{"formula": "amorphous oxide of In and Ga in the atomic ratio 1:1", "case": "O atom (bonded to 1 In and 2 Ga; 3.74 Å from the defect) at an O vacancy (charge +2; the missing O was bonded to 4 In; nearest metals In at 2.1 Å, In at 2.2 Å, In at 2.5 Å, In at 2.7 Å and Ga at 3.7 Å)", "xc": "r2SCAN meta-GGA", "remark": "such values missed their lab check; a learned potential made the glass", "NQCC C_Q for ¹⁷O [MHz]": 4.45, "electric-field-gradient (EFG) asymmetry η": 0.60}
{"formula": "a-InGaZnO4 at a low density of 5.24 g/cm³", "case": "O atom (bonded to 1 In and 2 Ga; 3.06 Å from the defect) at an O vacancy holding one H (charge +1; as H on metal; the missing O was bonded to 2 Ga and 1 Zn; nearest metals Ga at 1.8 Å, Ga at 2.1 Å, Zn at 2.7 Å, In at 3.6 Å and In at 3.9 Å)", "xc": "HSE06 on r2SCAN geometries", "remark": "such values missed their lab check; a learned potential made the glass", "NQCC C_Q for ¹⁷O [MHz]": -4.35}
{"formula": "amorphous In-Ga-Zn-O (In:Ga:Zn = 1:1:4)", "case": "O atom (bonded to 1 In, 1 Ga and 2 Zn; 3.17 Å from the defect) at an O vacancy holding one H (charge -1; as H on metal; the missing O was bonded to 1 In and 2 Zn; nearest metals Zn at 1.9 Å, Zn at 1.9 Å, In at 2.5 Å, Zn at 3.0 Å and Ga at 3.1 Å)", "xc": "HSE06 on r2SCAN geometries", "remark": "such values missed their lab check; a learned potential made the glass; metals trap two of the electrons, and in HSE06 such forms are almost never as stable as charge +1; includes a lasting rearrangement of the glass", "NQCC C_Q for ¹⁷O [MHz]": -2.22}
{"formula": "amorphous oxide of Ga and Zn in the atomic ratio 1:5", "case": "O atom (bonded to 1 Ga and 3 Zn; 2.87 Å from the defect) at an O vacancy holding two H (charge 0; as two H on metals; the missing O was bonded to 2 Ga and 1 Zn; nearest metals Ga at 1.7 Å, Zn at 1.9 Å, Ga at 2.9 Å, Zn at 3.4 Å and Zn at 3.6 Å)", "xc": "LAK on r2SCAN geometries", "remark": "such values missed their lab check; a learned potential made the glass; includes a lasting rearrangement of the glass", "NQCC C_Q for ¹⁷O [MHz]": 1.62}
{"formula": "amorphous In-Ga-Zn oxide (In:Ga:Zn = 2:1:2)", "case": "O atom (bonded to 2 In and 2 Zn; 2.72 Å from the defect) at an O vacancy holding one H (charge -1; as H on metal; the missing O was bonded to 3 In; nearest metals In at 2.1 Å, In at 2.1 Å, In at 2.2 Å, Ga at 3.3 Å and In at 3.3 Å)", "xc": "LAK on r2SCAN geometries", "remark": "such values missed their lab check; a learned potential made the glass; metals trap two of the electrons, and in HSE06 such forms are almost never as stable as charge +1", "NQCC C_Q for ¹⁷O [MHz]": 1.61}
{"formula": "amorphous In-Ga oxide (In:Ga = 2:1)", "case": "O atom (bonded to 4 In; to 3 In without the defect; 2.77 Å from the defect) at interstitial H (charge -1; as H on metal; nearest metals In at 1.9 Å, Ga at 2.4 Å, In at 2.6 Å, Ga at 2.9 Å and In at 3.0 Å)", "xc": "LAK on r2SCAN geometries", "remark": "such values missed their lab check; a learned potential made the glass; usually not the lowest form at this charge; the sign means little, as η is near 1", "NQCC C_Q for ¹⁷O [MHz]": -2.66}
{"formula": "amorphous oxide of In and Zn in the atomic ratio 2:1", "case": "O atom (bonded to 3 In and 1 Zn at 2.08 to 2.19 Å), defect-free, quenched sample 1", "xc": "HSE06 on r2SCAN geometries", "remark": "such values missed their lab check; a learned potential made the glass", "NQCC C_Q for ¹⁷O [MHz]": 1.71}
{"formula": "amorphous In-Zn oxide (In:Zn = 1:5)", "case": "O atom (neighbours Zn at 1.99 Å (which has 4 O), Zn at 2.03 Å (4 O), Zn at 2.06 Å (3 O), Zn at 2.15 Å (4 O), Zn at 2.41 Å (4 O); 3.36 Å from the defect) at an O vacancy holding one H (charge +1; as H on metal; the missing O was bonded to 4 Zn; nearest metals Zn at 2.0 Å, Zn at 2.1 Å, Zn at 2.2 Å, Zn at 2.6 Å and Zn at 3.6 Å)", "xc": "r2SCAN meta-GGA", "remark": "such values missed their lab check; a learned potential made the glass; includes a lasting rearrangement of the glass", "NQCC C_Q for ¹⁷O [MHz]": 2.25, "electric-field-gradient (EFG) asymmetry η": 0.69}
{"formula": "amorphous In-Ga-Zn-O (In:Ga:Zn = 4:2:3)", "case": "O atom (bonded to 2 Ga and 1 Zn at 1.84 to 2.03 Å), defect-free, quenched sample 5", "xc": "r2SCAN with semicore states", "remark": "such values missed their lab check; a learned potential made the glass", "NQCC C_Q for ¹⁷O [MHz]": 3.48}
{"formula": "amorphous In-Ga-Zn-O (In:Ga:Zn = 2:1:1)", "case": "O atom (bonded to 1 In, 1 Ga and 1 Zn at 1.82 to 2.09 Å), defect-free, quenched sample 1", "xc": "HSE06 on r2SCAN geometries", "remark": "such values missed their lab check; a learned potential made the glass", "NQCC C_Q for ¹⁷O [MHz]": 5.79}
{"formula": "amorphous In-Ga-Zn-O (In:Ga:Zn = 1:3:6)", "case": "O atom (bonded to 1 In, 1 Ga and 2 Zn at 1.92 to 2.22 Å), defect-free, quenched sample 4", "xc": "HSE06 on r2SCAN geometries", "remark": "such values missed their lab check; a learned potential made the glass", "NQCC C_Q for ¹⁷O [MHz]": -2.54}
{"formula": "amorphous In-Ga-Zn-O (In:Ga:Zn = 1:1:2)", "case": "O atom (bonded to 2 Ga and 1 Zn; 3.45 Å from the defect) at interstitial H (charge -1; as H on metal; nearest metals Ga at 1.6 Å, Ga at 2.4 Å, In at 2.4 Å, Zn at 2.5 Å and Zn at 3.2 Å)", "xc": "LAK on r2SCAN geometries", "remark": "such values missed their lab check; a learned potential made the glass; usually not the lowest form at this charge", "NQCC C_Q for ¹⁷O [MHz]": 5.52}
{"formula": "amorphous Ga-Zn oxide (Ga:Zn = 1:1)", "case": "O atom (bonded to 1 Ga and 2 Zn; 2.48 Å from the defect) at interstitial H (charge +1; as a hydroxyl; nearest metals Zn at 2.3 Å, Zn at 2.4 Å, Zn at 2.5 Å, Zn at 2.8 Å and Zn at 3.2 Å)", "xc": "LAK on r2SCAN geometries", "remark": "such values missed their lab check; a learned potential made the glass", "NQCC C_Q for ¹⁷O [MHz]": 3.92}
{"formula": "Ga2O3 with an amorphous structure", "case": "O atom (bonded to 3 Ga; 3.53 Å from the defect) at an O vacancy (charge 0; the missing O was bonded to 3 Ga; nearest metals Ga at 1.6 Å, Ga at 1.6 Å, Ga at 3.0 Å, Ga at 3.1 Å and Ga at 3.8 Å)", "xc": "r2SCAN meta-GGA", "remark": "such values missed their lab check; a learned potential made the glass", "NQCC C_Q for ¹⁷O [MHz]": 6.18, "electric-field-gradient (EFG) asymmetry η": 0.34}
{"formula": "amorphous In-Ga-Zn-O (In:Ga:Zn = 2:3:1)", "case": "O atom (of a hydroxyl; neighbours Ga at 1.90 Å (which has 4 O), In at 2.12 Å (6 O); H at 1.004 Å; 1.0 Å from the defect) at interstitial H (charge -1; as a hydroxyl; nearest metals Ga at 2.5 Å, In at 2.5 Å, Ga at 2.6 Å, Ga at 3.0 Å and Ga at 3.0 Å)", "xc": "r2SCAN meta-GGA", "remark": "such values missed their lab check; a learned potential made the glass; it may ionize in a larger cell; metals trap two of the electrons, and in HSE06 such forms are almost never as stable as charge +1", "NQCC C_Q for ¹⁷O [MHz]": 5.98, "electric-field-gradient (EFG) asymmetry η": 0.60}
{"formula": "amorphous oxide of In and Ga in the atomic ratio 3:1", "case": "O atom (bonded to 3 In; to 4 In without the defect; 2.85 Å from the defect) at an O vacancy (charge +2; the missing O was bonded to 4 In; nearest metals In at 2.4 Å, In at 2.5 Å, In at 2.6 Å, In at 3.1 Å and In at 3.2 Å)", "xc": "LAK on r2SCAN geometries", "remark": "such values missed their lab check; a learned potential made the glass; includes a lasting rearrangement of the glass", "NQCC C_Q for ¹⁷O [MHz]": 4.97}
{"formula": "amorphous oxide of In and Ga in the atomic ratio 1:2", "case": "O atom (bonded to 2 In and 1 Ga at 1.84 to 2.21 Å) (the higher in coupling of 2 such), defect-free, quenched sample 2", "xc": "r2SCAN meta-GGA", "remark": "such values missed their lab check; a learned potential made the glass", "NQCC C_Q for ¹⁷O [MHz]": 5.14, "electric-field-gradient (EFG) asymmetry η": 0.65}
{"formula": "amorphous oxide of In and Zn in the atomic ratio 1:3", "case": "O atom (neighbours Zn at 1.88 Å (which has 3 O), Zn at 2.05 Å (4 O), Zn at 2.06 Å (4 O), In at 2.19 Å (6 O); 3.36 Å from the defect) at an O vacancy holding one H (charge +1; as H on metal; the missing O was bonded to 1 In and 3 Zn; nearest metals Zn at 1.9 Å, Zn at 1.9 Å, Zn at 2.5 Å, In at 2.7 Å and In at 3.3 Å)", "xc": "HSE06 on r2SCAN geometries", "remark": "such values missed their lab check; a learned potential made the glass; the structure isn't a minimum in HSE06", "NQCC C_Q for ¹⁷O [MHz]": -2.54, "electric-field-gradient (EFG) asymmetry η": 0.73}
{"formula": "amorphous oxide of Ga and Zn in the atomic ratio 1:2", "case": "O atom (bonded to 1 Ga and 3 Zn; 3.32 Å from the defect) at an O vacancy (charge +2; the missing O was bonded to 2 Ga and 2 Zn; nearest metals Ga at 2.1 Å, Zn at 2.4 Å, Zn at 2.8 Å, Ga at 3.0 Å and Zn at 3.4 Å)", "xc": "HSE06 on r2SCAN geometries", "remark": "such values missed their lab check; a learned potential made the glass; includes a lasting rearrangement of the glass", "NQCC C_Q for ¹⁷O [MHz]": 2.67}
{"formula": "amorphous In-Ga-Zn-O (In:Ga:Zn = 3:1:1)", "case": "O atom (neighbours Ga at 1.83 Å (which has 4 O), Zn at 2.02 Å (4 O), In at 2.22 Å (5 O), In at 2.41 Å (6 O); 3.08 Å from the defect) at an O vacancy (charge +2; the missing O was bonded to 2 In, 1 Ga and 1 Zn; nearest metals Zn at 2.1 Å, In at 2.5 Å, In at 2.5 Å, Ga at 2.7 Å and In at 3.5 Å)", "xc": "LAK on r2SCAN geometries", "remark": "such values missed their lab check; a learned potential made the glass; includes a lasting rearrangement of the glass", "NQCC C_Q for ¹⁷O [MHz]": -3.54, "electric-field-gradient (EFG) asymmetry η": 0.58}
{"formula": "amorphous In-Ga-Zn-O (In:Ga:Zn = 1:3:2)", "case": "O atom (bonded to 2 Ga and 2 Zn; 2.76 Å from the defect) at an O vacancy holding one H (charge +1; as H on metal; the missing O was bonded to 1 In and 2 Ga; nearest metals Ga at 1.8 Å, In at 2.1 Å, Ga at 2.8 Å, Ga at 3.2 Å and Ga at 3.2 Å)", "xc": "r2SCAN meta-GGA", "remark": "such values missed their lab check; a learned potential made the glass", "NQCC C_Q for ¹⁷O [MHz]": -2.25, "electric-field-gradient (EFG) asymmetry η": 0.79}
{"formula": "amorphous oxide of In and Ga in the atomic ratio 1:5", "case": "O atom (bonded to 1 In and 2 Ga at 1.82 to 2.08 Å), defect-free, quenched sample 1", "xc": "HSE06 on r2SCAN geometries", "remark": "such values missed their lab check; a learned potential made the glass", "NQCC C_Q for ¹⁷O [MHz]": 4.93}
{"formula": "amorphous In-Ga-Zn-O (In:Ga:Zn = 10:1:1)", "case": "O atom (bonded to 2 In, 1 Ga and 1 Zn; 3.35 Å from the defect) at interstitial H (charge -1; as a hydroxyl; nearest metals In at 2.5 Å, In at 2.8 Å, In at 2.8 Å, Ga at 2.8 Å and Zn at 2.9 Å)", "xc": "LAK on r2SCAN geometries", "remark": "such values missed their lab check; a learned potential made the glass; it may ionize in a larger cell; metals trap two of the electrons, and in HSE06 such forms are almost never as stable as charge +1; includes a lasting rearrangement of the glass", "NQCC C_Q for ¹⁷O [MHz]": 1.82}
{"formula": "amorphous Ga-Zn oxide (Ga:Zn = 5:1)", "case": "O atom (of a hydroxyl; neighbours Ga at 1.82 Å (which has 4 O), Ga at 1.97 Å (6 O); H at 0.979 Å; 0.98 Å from the defect) at interstitial H (charge +1; as a hydroxyl; nearest metals Ga at 2.3 Å, Ga at 2.4 Å, Ga at 2.5 Å, Ga at 2.5 Å and Ga at 3.1 Å)", "xc": "LAK on r2SCAN geometries", "remark": "such values missed their lab check; a learned potential made the glass", "NQCC C_Q for ¹⁷O [MHz]": -6.19, "electric-field-gradient (EFG) asymmetry η": 0.64}